According to hybrid DFT (HSE06), Zr-site Si next to Zr-site Ta (Si_Zr–Ta_Zr) in monoclinic ZrO2 (lowest-energy structure taken separately for each charge) (remark: not checked against measurements) has a change in formation energy at a hydrostatic volume change of -1.5% (charge -1, Fermi level at the valence band top) of 71 meV, a change in formation energy at a hydrostatic volume change of +1.5% (charge -1, Fermi level at the valence band top) of -49 meV, a change in formation energy at -2% biaxial strain in the (001) plane (charge -1, Fermi level at the valence band top) of -142 meV, a change in formation energy at +2% biaxial strain in the (001) plane (charge -1, Fermi level at the valence band top) of -31 meV, a change in formation energy at -1% strain under uniaxial stress along [100] (charge -1, Fermi level at the valence band top) of 100 meV and a change in formation energy at +1% strain under uniaxial stress along [100] (charge -1, Fermi level at the valence band top) of -99 meV. At the hybrid DFT (HSE06) level, Ga-site Mg next to As-site O (Mg_Ga–O_As) in GaAs (lowest-energy structure taken separately for each charge) shows a change in formation energy at a hydrostatic volume change of -1.5% (charge 0) of -75 meV, a change in formation energy at a hydrostatic volume change of +1.5% (charge 0) of 65 meV, a change in formation energy at -2% biaxial strain in the (001) plane in the most favourable orientation (charge 0) of -199 meV, a change in formation energy at +2% biaxial strain in the (001) plane in the most favourable orientation (charge 0) of 47 meV, a change in formation energy at -1% strain under uniaxial stress along [110] in the most favourable orientation (charge 0) of -79 meV and a change in formation energy at +1% strain under uniaxial stress along [110] in the most favourable orientation (charge 0) of -17 meV. According to hybrid DFT (HSE06), Al-site Sc next to Al-site Ti (Sc_Al–Ti_Al) in AlN (lowest-energy structure taken separately for each charge) (remark: not checked against measurements) has a change in formation energy at a hydrostatic volume change of -1.5% (charge +1, Fermi level at the valence band top) of 193 meV, a change in formation energy at a hydrostatic volume change of +1.5% (charge +1, Fermi level at the valence band top) of -187 meV, a change in formation energy at -2% biaxial strain in the (001) plane (charge +1, Fermi level at the valence band top) of 336 meV, a change in formation energy at +2% biaxial strain in the (001) plane (charge +1, Fermi level at the valence band top) of -355 meV, a change in formation energy at -1% strain under uniaxial stress along [100] in the most favourable orientation (charge +1, Fermi level at the valence band top) of 50 meV and a change in formation energy at +1% strain under uniaxial stress along [100] in the most favourable orientation (charge +1, Fermi level at the valence band top) of -64 meV. At the hybrid DFT (HSE06) level, Hf-site Mg next to Hf-site Y (Mg_Hf–Y_Hf) in o-HfO2 in Pca2_1, #29 (lowest-energy structure taken separately for each charge) (remark: the supercell may bias an open shell's anisotropy; not checked against measurements) shows a change in formation energy at a hydrostatic volume change of -1.5% (charge 0) of 157 meV, a change in formation energy at a hydrostatic volume change of +1.5% (charge 0) of -161 meV, a change in formation energy at -2% biaxial strain in the (001) plane (charge 0) of 57 meV, a change in formation energy at +2% biaxial strain in the (001) plane (charge 0) of -109 meV, a change in formation energy at -1% strain under uniaxial stress along [100] (charge 0) of -84 meV and a change in formation energy at +1% strain under uniaxial stress along [100] (charge 0) of 76 meV. At the hybrid DFT (HSE06) level, Ca on Ga's site next to interstitial Ga in wurtzite GaN in P63mc (in its lowest form at each charge) (remark: not checked against measurements) shows a change in formation energy at a hydrostatic volume change of -1.5% (charge 0) of 561 meV, a change in formation energy at a hydrostatic volume change of +1.5% (charge 0) of -547 meV, a change in formation energy at -2% biaxial strain in the (001) plane (charge 0) of 715 meV, a change in formation energy at +2% biaxial strain in the (001) plane (charge 0) of -810 meV, a change in formation energy at -1% strain under uniaxial stress along [100] in the most favourable orientation (charge 0) of 73 meV and a change in formation energy at +1% strain under uniaxial stress along [100] in the most favourable orientation (charge 0) of -190 meV. According to hybrid DFT (HSE06), Ga-site Si next to Ga-site Si (Si_Ga–Si_Ga) in GaP (lowest-energy structure taken separately for each charge) (remark: not checked against measurements) has a change in formation energy at a hydrostatic volume change of -1.5% (charge +1, Fermi level at the valence band top) of -56 meV, a change in formation energy at a hydrostatic volume change of +1.5% (charge +1, Fermi level at the valence band top) of 53 meV, a change in formation energy at -2% biaxial strain in the (001) plane in the most favourable orientation (charge +1, Fermi level at the valence band top) of -98 meV, a change in formation energy at +2% biaxial strain in the (001) plane in the most favourable orientation (charge +1, Fermi level at the valence band top) of 54 meV, a change in formation energy at -1% strain under uniaxial stress along [110] in the most favourable orientation (charge +1, Fermi level at the valence band top) of 16 meV and a change in formation energy at +1% strain under uniaxial stress along [110] in the most favourable orientation (charge +1, Fermi level at the valence band top) of -52 meV. At the hybrid DFT (HSE06) level, Al-site C next to Al-site Ge (C_Al–Ge_Al) in α-Al2O3 (lowest-energy structure taken separately for each charge) (remark: the supercell may bias an open shell's anisotropy; not checked against measurements) shows a change in formation energy at a hydrostatic volume change of -1.5% (charge +1, Fermi level at the valence band top) of 7 meV, a change in formation energy at a hydrostatic volume change of +1.5% (charge +1, Fermi level at the valence band top) of -13 meV, a change in formation energy at -2% biaxial strain in the (001) plane (charge +1, Fermi level at the valence band top) of -227 meV, a change in formation energy at -1% strain under uniaxial stress along [100] (charge +1, Fermi level at the valence band top) of -36 meV and a change in formation energy at +1% strain under uniaxial stress along [100] (charge +1, Fermi level at the valence band top) of 70 meV. According to hybrid DFT (HSE06), Pd on Si's site next to interstitial H in diamond cubic Si in Fd-3m (in its lowest form at each charge) has a change in formation energy at a hydrostatic volume change of -1.5% (charge 0) of 8 meV, a change in formation energy at a hydrostatic volume change of +1.5% (charge 0) of -10 meV, a change in formation energy at -2% biaxial strain in the (001) plane in the most favourable orientation (charge 0) of -169 meV, a change in formation energy at -1% strain under uniaxial stress along [110] in the most favourable orientation (charge 0) of -78 meV and a change in formation energy at +1% strain under uniaxial stress along [110] in the most favourable orientation (charge 0) of -104 meV. At the hybrid DFT (HSE06) level, Si-site Be next to C-site Cl (Be_Si–Cl_C) in 4H-SiC (lowest-energy structure taken separately for each charge) (remark: not checked against measurements) shows a change in formation energy at a hydrostatic volume change of -1.5% (charge -1, Fermi level at the valence band top) of 199 meV, a change in formation energy at a hydrostatic volume change of +1.5% (charge -1, Fermi level at the valence band top) of -201 meV, a change in formation energy at -2% biaxial strain in the (001) plane (charge -1, Fermi level at the valence band top) of 393 meV, a change in formation energy at +2% biaxial strain in the (001) plane (charge -1, Fermi level at the valence band top) of -662 meV, a change in formation energy at -1% strain under uniaxial stress along [100] in the most favourable orientation (charge -1, Fermi level at the valence band top) of 1 meV and a change in formation energy at +1% strain under uniaxial stress along [100] in the most favourable orientation (charge -1, Fermi level at the valence band top) of -168 meV. At the hybrid DFT (HSE06) level, B on Si's site next to interstitial Na in alpha-quartz SiO2 in P3221 (in its lowest form at each charge) (remark: not checked against measurements) shows a change in formation energy at a hydrostatic volume change of -1.5% (charge 0) of -12 meV, a change in formation energy at a hydrostatic volume change of +1.5% (charge 0) of 19 meV, a change in formation energy at -2% biaxial strain in the (001) plane (charge 0) of 42 meV, a change in formation energy at +2% biaxial strain in the (001) plane (charge 0) of 10 meV, a change in formation energy at -1% strain under uniaxial stress along [100] in the most favourable orientation (charge 0) of -29 meV and a change in formation energy at +1% strain under uniaxial stress along [100] in the most favourable orientation (charge 0) of -21 meV. At the hybrid DFT (HSE06) level, Si-site P next to an interstitial H atom (P_Si–H_i) in Si2N2O in Cmc2_1, #36 (lowest-energy structure taken separately for each charge) (remark: not checked against measurements) shows a change in formation energy at a hydrostatic volume change of -1.5% (charge 0) of -31 meV, a change in formation energy at a hydrostatic volume change of +1.5% (charge 0) of 33 meV, a change in formation energy at -2% biaxial strain in the (001) plane (charge 0) of -17 meV, a change in formation energy at +2% biaxial strain in the (001) plane (charge 0) of 39 meV, a change in formation energy at -1% strain under uniaxial stress along [100] (charge 0) of 30 meV and a change in formation energy at +1% strain under uniaxial stress along [100] (charge 0) of -31 meV. At the hybrid DFT (HSE06) level, In-site Sb (Sb_In) in InP (lowest-energy structure taken separately for each charge) shows a change in formation energy at a hydrostatic volume change of -1.5% (charge +2, Fermi level at the valence band top) of 38 meV, a change in formation energy at a hydrostatic volume change of +1.5% (charge +2, Fermi level at the valence band top) of -37 meV, a change in formation energy at -2% biaxial strain in the (001) plane (charge +2, Fermi level at the valence band top) of 193 meV, a change in formation energy at +2% biaxial strain in the (001) plane (charge +2, Fermi level at the valence band top) of 204 meV, a change in formation energy at -1% strain under uniaxial stress along [110] (charge +2, Fermi level at the valence band top) of 114 meV and a change in formation energy at +1% strain under uniaxial stress along [110] (charge +2, Fermi level at the valence band top) of 52 meV. At the hybrid DFT (HSE06) level, Si-site Al next to N-site C (Al_Si–C_N) in beta-Si3N4 in P6_3/m, #176 (lowest-energy structure taken separately for each charge) (remark: the supercell may bias an open shell's anisotropy; not checked against measurements) shows a change in formation energy at a hydrostatic volume change of -1.5% (charge +1, Fermi level at the valence band top) of 134 meV, a change in formation energy at a hydrostatic volume change of +1.5% (charge +1, Fermi level at the valence band top) of -142 meV, a change in formation energy at -2% biaxial strain in the (001) plane (charge +1, Fermi level at the valence band top) of 551 meV, a change in formation energy at +2% biaxial strain in the (001) plane (charge +1, Fermi level at the valence band top) of -685 meV, a change in formation energy at -1% strain under uniaxial stress along [100] in the most favourable orientation (charge +1, Fermi level at the valence band top) of 44 meV and a change in formation energy at +1% strain under uniaxial stress along [100] in the most favourable orientation (charge +1, Fermi level at the valence band top) of -136 meV. At the hybrid DFT (HSE06) level, Sn-site Ta next to Sn-site Zn (Ta_Sn–Zn_Sn) in tetragonal rutile SnO2 (lowest-energy structure taken separately for each charge) (remark: the supercell may bias an open shell's anisotropy; not checked against measurements) shows a change in formation energy at a hydrostatic volume change of -1.5% (charge 0) of 3 meV, a change in formation energy at a hydrostatic volume change of +1.5% (charge 0) of -10 meV, a change in formation energy at -2% biaxial strain in the (001) plane (charge 0) of 56 meV, a change in formation energy at +2% biaxial strain in the (001) plane (charge 0) of -82 meV, a change in formation energy at -1% strain under uniaxial stress along [100] in the most favourable orientation (charge 0) of 6 meV and a change in formation energy at +1% strain under uniaxial stress along [100] in the most favourable orientation (charge 0) of -8 meV. At the hybrid DFT (HSE06) level, B-site Be next to a B vacancy defect (Be_B–Vac_B) in BN in F-43m, #216 (lowest-energy structure taken separately for each charge) (remark: the spin is unsure; not checked against measurements) shows a change in formation energy at a hydrostatic volume change of -1.5% (charge 0) of 176 meV, a change in formation energy at a hydrostatic volume change of +1.5% (charge 0) of -189 meV, a change in formation energy at -2% biaxial strain in the (001) plane in the most favourable orientation (charge 0) of 221 meV, a change in formation energy at +2% biaxial strain in the (001) plane in the most favourable orientation (charge 0) of -485 meV, a change in formation energy at -1% strain under uniaxial stress along [110] in the most favourable orientation (charge 0) of 26 meV and a change in formation energy at +1% strain under uniaxial stress along [110] in the most favourable orientation (charge 0) of -127 meV. According to hybrid DFT (HSE06), a Ga-on-Sb antisite next to an interstitial H atom (Ga_Sb–H_i) in GaSb (lowest-energy structure taken separately for each charge) (remark: not checked against measurements) has a change in formation energy at a hydrostatic volume change of -1.5% (charge -1, Fermi level at the valence band top) of 14 meV, a change in formation energy at a hydrostatic volume change of +1.5% (charge -1, Fermi level at the valence band top) of -16 meV, a change in formation energy at -2% biaxial strain in the (001) plane in the most favourable orientation (charge -1, Fermi level at the valence band top) of -65 meV, a change in formation energy at +2% biaxial strain in the (001) plane in the most favourable orientation (charge -1, Fermi level at the valence band top) of -170 meV, a change in formation energy at -1% strain under uniaxial stress along [110] in the most favourable orientation (charge -1, Fermi level at the valence band top) of -62 meV and a change in formation energy at +1% strain under uniaxial stress along [110] in the most favourable orientation (charge -1, Fermi level at the valence band top) of -47 meV.